Task: estimate the MS0 result for Hf1 Se3 Sr1 (I4/mcm, #140).
Answer: heat of formation -1.6 eV/atom